Computed values

1. IGZO (InGaZnO4) (space group P2/m), Ga-site vacancy (V_Ga), cation-ordered structure, total magnetic moment 1 μB for q = -2 and 0 μB for q = -3: r2SCAN + one-dimensional multiphonon theory with HSE06 coupling (remark: one charge is never the lowest (negative U); the same atoms are lower as another defect; less sure for a partly filled level; from an extrapolated curve; other routes probably dominate; such values missed their lab check badly, and real capture can be far faster) direct nonradiative multiphonon hole capture cross section at T = 300 K, initial charge state -3 3.3e-17 cm²
2. gas-phase reaction vtms → SiH(CH3)3 + C2H2, vtms: vinyltrimethylsilane, SiC5H12: ωB97M-V//PBE0-D3(BJ) (remark: this method missed its lab check on main-group barriers) one-step enthalpy of activation, 298 K 371.4 kJ/mol
3. a-InGaZnO (In:Ga:Zn = 5:1:6), In atom (bonded to 4 O; 3.27 Å from the defect) at interstitial H (charge +1; as a hydroxyl; nearest metals Zn at 2.4 Å, Zn at 2.6 Å, In at 2.7 Å, In at 2.9 Å and Zn at 3.0 Å): LAK on r2SCAN geometries (remark: such values missed their lab check, which had only other elements; a learned potential made the glass) ¹¹⁵In quadrupole coupling C_Q (eQV_zz/h) -166 MHz
4. elementary step *WCl5 + *AlH3 → *AlH3Cl + *WCl4 on the W(110) surface: harmonic transition-state theory on optB88-vdW//rev-vdW-DF2 (remark: the same calculation in rev-vdW-DF2 missed its lab check on barriers; the barrier may be far too high, as the path may not begin at the reactant's lowest pose; only an estimate, as no saddle converged) log10 of the forward reaction rate per site in s⁻¹ at unit coverages and 200 °C -1.5, log10 of the forward reaction rate per site in s⁻¹ at unit coverages and 300 °C 1.0, log10 of the forward reaction rate per site in s⁻¹ at unit coverages and 400 °C 2.7, log10 of the reverse rate constant in s⁻¹ at 300 °C, per site at unit coverages -6.2
5. the reaction CC(O)CHC(C)O* → CC(O)CHCO* + C* on Rh(211): harmonic transition-state theory on RPBE//rev-vdW-DF2 (remark: a much lower path may exist) 200 °C forward rate constant, log10(k/s⁻¹) 2.2, 300 °C forward rate constant, log10(k/s⁻¹) 4.4, 400 °C forward rate constant, log10(k/s⁻¹) 6.0, log10 of the reverse rate constant in s⁻¹ at 300 °C, per site at unit coverages 2.1
6. O vacancy with two H inside, in amorphous InZnO (cation ratio In:Zn = 1:1): HISS (remark: a learned potential made the glass; not checked against measurements; a larger cell would probably lower r2SCAN's barrier at most sites) standard deviation across sites of the lowest single-step barrier for H2 formation from two metal-bound H atoms in charge state 0 0.13 eV, site-to-site variation (1σ) in the lowest single-hop activation barrier for 2 metal–H → metal–H + hydroxyl with net charge 0 0.72 eV
7. Hf(NEtMe)4 adsorbed on amorphous SiO2 with 4.1 Si-CH3 per nm², molecular adsorption, coverage 0.69 nm⁻²: r2SCAN+rVV10 (remark: not checked against measurements; one small patch, and a learned potential made the glass) adsorption energy (negative if bound) -0.89 eV
8. N_O defect in a-In-Ga-Zn-O with a cation ratio of In:Ga:Zn = 10:1:1, O site, original bond lengths 1.97 Å (Zn), 2.13 Å (In), 2.15 Å (Ga), 2.21 Å (In): HISS (remark: a learned potential made the glass; not checked against measurements, and a related check on crystals missed; a single hole may be bound too weakly; one site in one model) effective correlation energy U 0.69 eV
9. clean Ru(0001), F atom (bonded to C, and to Ru of the surface) of intact adsorbed CH3F, coverage = 0.99/nm2: RPBE ΔSCF on r2SCAN+rVV10 geometries (remark: its lab check passed, but had no case like this) F 1s XPS peak position on a Fermi-referenced binding-energy scale calibrated with one measured line 686.29 eV
10. Sc_Al–V_N complex at the 180° (10-10) domain wall in wurtzite AlN, zigzag inversion domain boundary (IDB*), charge state q = +1, defect at fractional coordinates (0.333, 0.667, 0) and (-0.333, 0.333, 0) of the non-polar parent cell, one defect per 185 Å² of wall, planar wall motion: LDA on r2SCAN+rVV10 geometries (remark: not checked against measurements; the path didn't fully converge; uncorrected for its images' field, which can attract the wall) largest overall uphill energy for the domain wall to get past the defect, easier of the two directions 6.132 eV, highest overall energy barrier for domain-wall motion past the defect in the harder direction 6.139 eV
11. B-niobium(V) oxide (space group C2/c), interstitial Mo atom (Mo_i), optimal growth conditions for doping, Mo at 0 eV on a chemical-potential scale where the pure element is 0: r2SCAN with HSE06 band edges (remark: a lower state may be missing; an unsure finite-size correction; not checked against measurements) formation energy in the +6 charge state with the Fermi level at the valence band maximum -16.32 eV, formation energy in the +4 charge state with the Fermi level at the valence band maximum -11.24 eV, defect formation energy E^f for a mid-gap Fermi level -4.14 eV
12. unmodified HfO2(-111) in the monoclinic phase, ordered monolayer of the carboxylic acid C5H10O2 (R-COOH → RCOO* + H*, R = butyl, H* on a surface anion): optB88-vdW on rev-vdW-DF2 geometries (remark: not checked against measurements; a small difference, which magnifies errors) grafting energy per additional molecule between grafting densities of 2.29 and 4.58 nm⁻² (negative = favourable) -1.9 eV
13. otherwise hydrogen-terminated Si(001)-2×1 surface, reaction Si2Cl6(g) → Si2Cl5* + Cl* (dissociative adsorption) at the two atoms of one dimer (bare Si and bare Si), simulation cell of area 2.36 nm²: transition-state theory on rev-vdW-DF2//r2SCAN+rVV10 (remark: r2SCAN+rVV10 missed its lab check on barriers) log10 of the rate constant (s⁻¹) for reaction from the adsorbed state at 800 °C 11.3, log10 of the rate constant (s⁻¹) for reaction from the adsorbed state at 1000 °C 11.4
14. iridium (Ir) (space group Fm-3m), under (001)[110] shear, all other stress components relaxed: RPBE shear stress (true) at 1.4% applied shear strain 3.44 GPa, shear stress (true) at 3.5% applied shear strain 8.49 GPa, shear stress (true) at 7% applied shear strain 16.3 GPa
15. single Pd atom on free-standing ML 1H-WSe2 with a pair of nearest-neighbour vacant Se columns, TS for passing through the sheet: r2SCAN+rVV10 deformation energy of the sheet 3.08 eV
16. amorphous ZrO2, reaction Zr-O + NH3 → Zr-NH2 + H-O of one molecule with one Zr-O bond, at one 2.02 Å bond picked for a low transition state, with the attacked Zr bonded to 6 O, and the leaving O to 3 Zr at angles of 130° and 132° to the bond, at the transition state: r2SCAN+rVV10 (remark: a learned potential made the glass; other bonds change too; the attacked bond doesn't fully break) magnitude of the imaginary frequency with all other glass atoms fixed 869 cm⁻¹, interatomic distance from the attacked Zr center to the leaving-group O 2.24 Å, Zr···N separation of the attacked centre and the guest molecule's N 2.46 Å, distance between the N of the molecule and the transferred H 1.40 Å, r(leaving O···transferred H) 1.17 Å
17. O3/Ta(110), clean surface, coverage 0.81 per nm², reacted: split into 3 × O (on Ta), 2 O-O bonds opened: vdW-DF2 (remark: the same calculation in r2SCAN+rVV10 missed its lab check) energy of reactive adsorption from the gas phase, negative for exothermic adsorption -16.59 eV
18. zinc-blende Si0.5Ge0.5, Si-site vacancy (V_Si), ordered alloy, total magnetic moment 2 μB for q = 0 and 3 μB for q = -1, metastable configuration for q = 0: DD-r2SCAN (remark: the spin is unsure; from an extrapolated curve; such barriers missed their lab check, and real ones can be far lower) Eb,n (classical, CC diagram, q = 0 before capture) 0.85 eV
19. gas-phase reaction between BBr3 and SiCl2 yielding the insertion product BBr2SiBrCl2: ωB97X-D3(BJ) 298 K reaction entropy at 1 bar -154.5 J/(mol K), ΣZPE(products) − ΣZPE(reactants) 6.3 kJ/mol
20. wurtzite GaN co-doped with Zn (16.7% of cation sites) and Ti (16.7% of cation sites), film orientation (0001), -2% biaxial strain, single quasi-random Ga32Zn8Ti8N48 supercell, mono-domain: r2SCAN+rVV10 (remark: not checked against measurements) stiffness matrix element C11 338 GPa, stiffness matrix element C12 161 GPa, stiffness matrix element C13 124 GPa, stiffness matrix element C33 366 GPa, stiffness matrix element C44 73 GPa
21. CsAgCl3 (space group I4/mmm), r2SCAN-relaxed structure: PBEsol (remark: without dispersion, so weakly bound layers or chains may lie too far apart) average Fermi velocity 4.95 ×10⁵ m/s
22. wurtzite AlN co-doped with Ca (16.7% of cation sites) and Zr (16.7% of cation sites), (0001) thin film under -1% biaxial strain, one quasirandom Al32Ca8Zr8N48 supercell: PBEsol (remark: the same calculation in r2SCAN+rVV10 missed its lab check) high-frequency dielectric constant perpendicular to the c axis 5.60, ion-clamped dielectric constant parallel to c 5.79
23. amorphous In-Ga-Zn oxide (In:Ga:Zn = 3:1:1), O atom (bonded to 2 In, 1 Ga and 1 Zn; 2.74 Å from the defect) at an O vacancy (charge 0; the missing O was bonded to 1 In and 2 Ga; nearest metals Ga at 1.6 Å, In at 1.7 Å, Ga at 2.4 Å, Zn at 2.6 Å and In at 3.4 Å): r²SCAN (remark: not checked against measurements; a learned potential made the glass; with the core hole its sign may differ) initial-state O 1s binding energy relative to the average for oxygen in the defect-free film -0.21 eV, initial-state chemical shift of the O 1s XPS binding energy from the same atom's defect-free value -0.01 eV
24. dissociation of SiH3OC(CH3)(CHC(CH3)(O))* into SiH2OC(CH3)(CHC(CH3)(O))* and H* on Si-terminated RhSi(011) (MnP structure, b < a < c setting): rev-vdW-DF2 (remark: the saddle is mainly another motion than the bond's breaking) Si–H distance in the transition state, breaking bond 1.54 Å, abs(ν_imag) at the TS, rigid slab 62 cm⁻¹, q_ads(TS), net Bader charge -1.33 e, ΔZPE‡ (forward) -0.01 eV
25. gas-phase dissociative electron attachment e⁻ + Ti(NEtMe)3 → Ti(NEtMe)2⁻ + NEtMe: r2SCAN-D4//ωB97X-D3(BJ) (remark: not checked against measurements) thermochemical threshold Eth(0 K) 3.15 eV
26. Pt2ZrIn (space group Fm-3m), r2SCAN-relaxed structure: HSE06 + Boltzmann transport with a constant mean free path (remark: not checked against measurements; the lattice has imaginary phonons at 295 K in one or more functionals) orbital contribution to the transverse MR ratio (3-axis avg., B·λ = 100 T·nm) 1.5 %, orbital contribution to the transverse MR ratio (3-axis avg., B·λ = 1000 T·nm) 46 %, longitudinal orbital magnetoresistance Δρ/ρ at Bℓ = 100 T nm, averaged over three axes 0.95 %, longitudinal orbital magnetoresistance Δρ/ρ at Bℓ = 1000 T nm, averaged over three axes 17 %
27. an isolated pair of neutral Si and Co atoms, lowest electronic state found, relative to the separate atoms: scalar-relativistic ωB97M-V (remark: not checked against measurements) interaction energy at a separation of 0.5 Å 751.5 eV, interaction energy at a separation of 0.6 Å 433.8 eV, interaction energy at a separation of 0.7 Å 259.6 eV, interaction energy at a separation of 0.8 Å 152.0 eV, interaction energy at a separation of 0.9 Å 88.91 eV, interaction energy at a separation of 1 Å 52.84 eV
28. (W_Ga + H) near the a-SiO2/a-InGaZnO4 interface (model 2), distance from interface 1 into the amorphous InGaZnO4: 2.5 Å: HISS (remark: one site in one model; includes a wider rearrangement of the stack; the passivant doesn't stay bonded at the defect; its depth differs with its charge; not checked against measurements) hydrogen binding energy (positive when bound, relative to the free atom) for EF at the bottom of the conduction band of amorphous InGaZnO4 3.16 eV
29. Ge-alloyed polar Pca2₁ ZrO2 with Ge on 9.38% of cation sites, zero stress, one Zr29Ge3O64 SQS supercell, coherent switching, oxygen moving across the cation planes, Pbcm pathway: PBEsol (remark: the same calculation in r2SCAN+rVV10 missed its lab check; the polar phase is strongly distorted; real films switch at far lower fields) intrinsic Ec from the steepest slope of the path (forward) 16.9 MV/cm, intrinsic coercive field from the maximum slope of the switching path, backward 17.5 MV/cm
30. amorphous Si3N4 with 4.3 NH2 and 4.3 NH per nm², reaction APTES → SiC9H23NO3* (in which the surface's N-Si bond parts; APTES = (3-aminopropyl)triethoxysilane), 1.16 nm² cell: rev-vdW-DF2//r2SCAN+rVV10 (remark: not checked against measurements; its edge-sharing tetrahedra may be unusually reactive; one patch of a glass that a learned potential made; other bonds change too; the slab has a lower form) reaction energy before product desorption, relative to the separated reactants, with the surface annealed -1.53 eV
31. CoSi2(111) (bare, Si-Co-Si termination), Si atom (bonded to O and 3 C) of intact adsorbed SiMe3(OH), coverage = 0.91/nm2: r2SCAN ΔSCF on r2SCAN+rVV10 geometries (remark: its lab check passed, but had no case like this) Si 2p3/2 initial-state shift vs. the substrate line 0.39 eV
32. V_O centre in the near-interface region of the SiO2/4H-SiC(11-20) system, 0.0 Å into the amorphous SiO2 from interface 1, total charge 0, reaction: Si-Si + H2O → Si-OH + H-Si: HISS + transition-state theory with a kT/h prefactor (remark: one path at one site in one model; an end point may not be fully relaxed; may include a change elsewhere in the stack; not checked against measurements) log10 kr (s⁻¹, ZPE-corrected, T = 125 °C) -8.9, log10 kr (s⁻¹, ZPE-corrected, T = 400 °C) 0.2